Computed values

## (100)-cut slab of B1-ZnO (Fm-3m) with 8 cationic layers and vacuum on both sides, pristine surface
one-shot HSE06 on r2SCAN+rVV10 orbitals and geometries results
remark: not checked against measurements; the k-mesh can miss a band edge
χ (bulk CBM, two-surface average): 3.54 eV

## Ru(0001) with a (2×2) overlayer of 0.25 ML O in hcp hollow sites, reaction Hf(NMe2)4 → C8H23HfN4* + H* (by C-H scission, on the surface's metal atoms; Hf(NMe2)4 = tetrakis(dimethylamido)hafnium), 1.01 nm² surface unit cell, gas-phase pressure of 10 Pa
transition-state theory on optB88-vdW//r2SCAN+rVV10 results
remark: r2SCAN+rVV10 missed its lab check on sticking probabilities; crowded by its periodic images; with estimated vibrations
Arrhenius activation energy for reaction from the adsorbed state (250 °C): 0.67 eV
log10 of the rate constant from the adsorbed state in s⁻¹ at 250 °C: 8.0
lg(k<sub>rev</sub>/s⁻¹), T = 250 °C: 12.8
lg of the reactive collision probability at the surface at 250 °C: 0.0

## [Zn(C<sub>6</sub>H<sub>4</sub>NO<sub>2</sub>)(H<sub>2</sub>O)<sub>4</sub>]+ (solvent: water), octahedral, singlet, ligand bound by 1 carboxyl O and 1 ring N; ligand, in any protonation state: picolinate
B3LYP-D4/C-PCM with no outer waters results
harmonic wavenumber of the highest-frequency mode: 3829 cm-1

## third transition state in the aqueous cleavage of the Y-O bond of Y(OH)2(H2O)-OSi(OH)3 (a cluster model of a silicate of Y) by H3PO4, 3 further explicit waters, etchant at 1 mol/L, a path on which the metal first binds the new group; at this point: Y-O breaks
B3LYP-D4/C-PCM results
yttrium–oxygen separation along the bond to the leaving group: 3.192 angstrom
absolute value of the imaginary frequency: 59 cm-1

## the gas-phase dissociative electron attachment e⁻ + tBuBr → CH3CBr(CH2)CH3⁻ (as loosely held pieces) + H, parent molecule: tert-butyl bromide
PBE0-D3(BJ)//ωB97X-D3(BJ) results
remark: not checked against measurements
thermochemical threshold at 0 K: 0.92 eV

## gaseous PbH2
PBE0-D3(BJ) results
molecular dipole: 1.43 D
ε<sub>HOMO</sub>: -6.73 eV
computed ΔE<sub>HOMO</sub>-LUMO: 3.89 eV
ZPE: 23.8 kJ mol⁻¹
entropy at 298 K and standard pressure: 238 J/(mol K)
harmonic frequency of the mode with the highest IR intensity: 1623 cm-1

## hydroxylated monoclinic HfO2(-111), with 2.3 terminal OH and 2.3 bridging OH per nm², band of the O-H stretch of hydrogen-bonded OH bonded to two Hf (one mode per cell) at the reacting site before the step Mo(CO)6 → Mo(CO)5* + CO, 1.3 nm² cell
GGA-PBEsol results
remark: not checked against measurements; rough, from few k-points
per-cell infrared absorption intensity summed over x and y in the surface plane: 2500 km/mol

## gaseous RuMeCl3⁺, doublet, cation of: trichloro(methyl)ruthenium
B2GP-PLYP-D3(BJ)//ωB97X-D3(BJ) results
E<sub>el</sub>(quartet) − E<sub>el</sub>(doublet): 0.22 eV

## bare Mo(110) surface, bis(ethylcyclopentadienyl)ruthenium adsorbed on a full inhibitor layer of acetic acid (bound by AcOH → C2H3O* + O* + ½ H2; 3.9 per nm²), 1.54 nm² surface unit cell, gas-phase pressure of 10 Pa
transition-state theory on rev-vdW-DF2//r2SCAN+rVV10 results
remark: not checked against measurements; with estimated vibrations
common logarithm of the fraction of sites occupied by the intact molecule at equilibrium at 250 °C, disregarding reactions: -6.8

## wurtzite GaN with Zn on 25% of the cation sites and Zr on 25% of the cation sites, stress-free, one quasi-random Ga24Zn12Zr12N48 cell, single domain
GGA-PBEsol results
remark: not checked against measurements
stiffness coefficient C11: 252 GPa
stiffness coefficient C12: 131 GPa
stiffness coefficient C13: 116 GPa
stiffness coefficient C33: 186 GPa
stiffness coefficient C44: 65 GPa

## Si(100)-(2×1):Cl with one Cl on each dimer atom, etch step (*Si)2(*SiCl)SiCl → the surface without it + SiCl2(g) (SiCl2 leaving, with its neighbour's Cl), surface unit cell of 1.18 nm²
rev-vdW-DF2//r2SCAN+rVV10 results
remark: r2SCAN+rVV10 missed its lab check on desorption; for the first to leave a perfect terrace; other bonds change too
ΔE<sub>rxn</sub> including desorption of the products: 4.85 eV
ΔE<sub>des</sub> of the gaseous product: 0.56 eV

## Hf on S's site in free-standing monolayer 1T-HfS2
r2SCAN+rVV10 results
remark: not checked against measurements
formation energy when neutral (from hcp Hf and α-S): 5.59 eV
defect formation energy in the neutral charge state, Hf-rich limit: 2.98 eV
defect formation energy in the neutral charge state, S-rich limit: 10.80 eV

## H<sub>2</sub>S/Nb(110), clean surface, coverage 0.81 per nm², reacted: split into S (on Nb) and 2 × H (on Nb), 2 S-H bonds opened
vdW-DF2 results
remark: the same calculation in r2SCAN+rVV10 missed its lab check; other products may be lower
reactive adsorption energy from the gas (negative if exothermic): -4.65 eV

## adsorbed Ti atom on an isolated WS<sub>2</sub> monolayer (2H polytype) with both in-plane lattice constants expanded by 4%
r2SCAN+rVV10 results
q at E<sub>F</sub> = E<sub>VBM</sub> + E<sub>g</sub>/2: 0.00 e

## first transition state in the aqueous cleavage of the Si-Si bond of SiH3-SiH3 (a cluster model of silicon) by HF2⁻, 3 further explicit waters, etchant at 1 mol/L, associative path; at this point: Si-F forms and 2 H transfers
ωB97M-V/SMD//B3LYP-D4 results
WBI of the Si–Si bond to the leaving group: 0.91
charge of the central Si in Knizia's intrinsic atomic orbital scheme: 0.56 e
partial charge on the leaving silicon from intrinsic atomic orbital analysis: 0.26 e
Wiberg bond order of the Si–F bond being formed: 0.19

## orthorhombic tungsten monoboride, r2SCAN-relaxed structure, c < a < b
r2SCAN + SOC + Boltzmann transport with a constant relaxation time results
remark: the same calculation in r2SCAN missed its lab check on Hall coefficients for a constant mean free path
ordinary Hall effect (OHE) coefficient in a weak a-axis magnetic field at 295 K (negative for electrons): -0.791 ×10⁻¹⁰ m³/C
ordinary R<sub>H</sub> (B ∥ b, B → 0, 295 K): -0.901 ×10⁻¹⁰ m³/C
low-field ordinary R<sub>H</sub> (295 K, H ∥ c): -2.13 ×10⁻¹⁰ m³/C
direction-averaged ordinary low-field Hall coefficient R<sub>H</sub> at 295 K (negative for electrons): -1.27 ×10⁻¹⁰ m³/C

## GeH<sub>2</sub>(NiPr<sub>2</sub>)⁻ formation by electron attachment to gas-phase GeH<sub>3</sub>(NiPr<sub>2</sub>) with loss of a neutral hydrogen atom
r2SCAN-D4//ωB97X-D3(BJ) results
remark: not checked against measurements
thermochemical threshold at 0 K: 1.75 eV

## conversion of [Zn(H<sub>2</sub>O)<sub>6</sub>]²⁺ to dissolved [Zn(C<sub>4</sub>H<sub>5</sub>NO<sub>4</sub>)(H<sub>2</sub>O)<sub>3</sub>] in water with uptake of one C<sub>4</sub>H<sub>5</sub>NO<sub>4</sub>²⁻ and loss of 3 H<sub>2</sub>O, ligand, in any protonation state: L-aspartate
ωB97M-V/SMD//B3LYP-D4 with 12 explicit outer waters results
remark: this method missed its lab check; the method's mean absolute error on like measurements is 1.8 log units
lg K for complex formation at 25 °C: 9.6
standard Gibbs energy of reaction (Δ<sub>r</sub>G°) at 25 °C: -54.9 kJ mol⁻¹

## polar orthorhombic (Pca21) Hf0.5Zr0.5O2 with Sc on 3.12% of the cation sites and Ta on 3.12% of the cation sites, stress-free, one quasi-random Hf15Zr15ScTaO64 cell, uniform polarization reversal with the polar and spacer layers swapping roles
DFT-LDA results
remark: not checked against measurements
ΔE(reversed − initial), same dopant site occupancy: -0.2 meV per formula unit
½ΔP on switching, c-axis component: 56.7 μC cm⁻²

## TiN (Fm-3m), H trapped at a vacancy of N
PBEsol on rescaled r2SCAN geometries results
remark: not checked against measurements
log10 of the vacancy-to-host-atom ratio at which half of the hydrogen is trapped at 100 °C: -38.9
log10 of the vacancy-to-host-atom ratio at which half of the hydrogen is trapped at 400 °C: -21.6
log10 of the vacancy-to-host-atom ratio at which half of the hydrogen is trapped at 800 °C: -13.5

## EtOH adsorbed on fluorinated bixbyite Y2O3(111), with 3.1 bridging F per nm², associative (non-dissociative) adsorption at 0.52 nm⁻²
RPBE-D3//r2SCAN+rVV10 results
remark: not checked against measurements
adsorption energy (negative if bound): -1.14 eV

## low quartz (silicon(IV) oxide), C<sub>i</sub> center, spin magnetic moments of 1 and 0 μB in charge states +1 and 0, respectively
HSE results
remark: one charge is never the lowest (negative U); the same atoms are lower as another defect; such barriers missed their lab check, and real ones can be far lower
classical h⁺ capture barrier (CCD curve crossing, q<sub>initial</sub> = 0): 0.47 eV
Marcus hole-capture barrier, q = 0: 0.34 eV

## amorphous In-Zn mixed oxide with a molar In-to-Zn ratio of 1:1, In atom (bonded to 5 O; to 4 O without the defect; 2.70 Å from the defect) at interstitial H (charge +1; as a hydroxyl; nearest metals Zn at 2.3 Å, Zn at 2.5 Å, In at 2.7 Å, Zn at 2.7 Å and In at 2.9 Å)
LAK on r2SCAN geometries results
remark: such values missed their lab check, which had only other elements; a learned potential made the glass; includes a lasting rearrangement of the glass; the sign means little, as η is near 1
quadrupole coupling constant C_Q of ¹¹⁵In: -125 MHz

## surface reaction CN* → C* + N* over the Si-terminated (10-12) plane of NbSi<sub>2</sub>
harmonic transition-state theory on rev-vdW-DF2 results
remark: this method missed its lab check on barriers; the surface itself rearranges; a much lower path may exist
lg(k<sub>fwd</sub>/s⁻¹) at 200 °C: -2.0
lg(k<sub>fwd</sub>/s⁻¹) at 300 °C: 0.6
lg(k<sub>fwd</sub>/s⁻¹) at 400 °C: 2.5
log₁₀(k_−1/s⁻¹), reverse step, per site with θ = 1 for each reacting adsorbate, T = 300 °C: -3.6

## Si0.5Ge0.5(100)-(2×1), with one H on each dimer atom, tricarbonyl(trimethylenemethane)ruthenium adsorbed, 1.22 nm² cell
HSE06-D3(BJ)//r2SCAN+rVV10 results
remark: not checked against measurements; one random arrangement of the alloy
adsorption energy for molecular (undissociated) adsorption, negative if favorable: -0.54 eV

## NO adsorbed on Al/Sc-terminated Al3Sc(111)
rev-vdW-DF2 results
remark: this method missed its lab check on binding energies
Gibbs free energy change on adsorption (harmonic) at 200 °C and 10 Pa: -1.97 eV
Gibbs free energy change on adsorption (harmonic) at 300 °C and 10 Pa: -1.71 eV
Gibbs free energy change on adsorption (harmonic) at 400 °C and 10 Pa: -1.46 eV

## HI/Rh(111), clean surface, associative (non-dissociative) adsorption at 1.01 nm⁻²
r2SCAN+rVV10 in VASP results
remark: this method missed its lab check; at best metastable, as a reacted form is lower in r2SCAN+rVV10
adsorption energy (negative if bound): -0.95 eV

## OH⁻ + Ti(OH)<sub>2</sub> fragmentation channel in DEA to gaseous Ti(OH)<sub>3</sub>
ωB97M-V//ωB97X-D3(BJ) results
remark: not checked against measurements
thermochemical threshold at 0 K: 3.35 eV

## amorphous In-Ga-Zn oxide (In:Ga:Zn = 1:3:6), Zn atom (bonded to 4 O; 3.45 Å from the defect) at an O vacancy (charge +2; the missing O was bonded to 1 In, 1 Ga and 1 Zn; nearest metals Ga at 2.3 Å, Zn at 2.4 Å, In at 2.5 Å, Ga at 2.7 Å and Zn at 3.2 Å)
LAK on r2SCAN geometries results
remark: such values missed their lab check; a learned potential made the glass
C_Q(⁶⁷Zn): 21.5 MHz

## alpha-Al2O3 (R-3c), Ru on Al's site, in its lowest form at each charge
HSE results
remark: the supercell may bias an open shell's anisotropy; not checked against measurements
strain derivative of the formation energy in charge state 0 under tensile biaxial strain in the (001) plane: -159 meV/%
dE_f/dε (uniaxial stress ∥ [100], tensile ε > 0, q = 0): -56 meV/%

## c-Ge (Fd-3m) containing 1.4×10²¹ As atoms per cm³ on lattice sites (3.12 at.%), non-SOC calculation, ordered array of neutral impurities, host at its undoped r2SCAN lattice constants, conduction band edge defined at L
TASK on r2SCAN geometries results
remark: not checked against measurements; the sampled k-points may miss some valleys
Fermi energy above the conduction band edge for jellium doping of the pure host to the same electron density: 0.553 eV

## SiN(CH<sub>3</sub>)<sub>2</sub>* + H* → HN(CH<sub>3</sub>)<sub>2</sub>* + Si* on tetragonal WSi<sub>2</sub> (112), Si-terminated surface
harmonic transition-state theory on r2SCAN+rVV10//rev-vdW-DF2 results
remark: the same calculation in rev-vdW-DF2 missed its lab check on barriers; the saddle is only one stage's, and another may be higher; DFT didn't follow the whole path
log10 of the site-normalized forward rate constant in s⁻¹ at unit coverages, 200 °C: 0.9
log10 of the site-normalized forward rate constant in s⁻¹ at unit coverages, 300 °C: 3.1
log10 of the site-normalized forward rate constant in s⁻¹ at unit coverages, 400 °C: 4.6
log₁₀(k_−1/s⁻¹), reverse step, per site with θ = 1 for each reacting adsorbate, T = 300 °C: 3.6